First-principles data

| crystal | functional | formation energy [eV atom⁻¹] |
|---|---|---|
| sulvanite Cu3NbSe4 | optB88-vdW | -0.50 |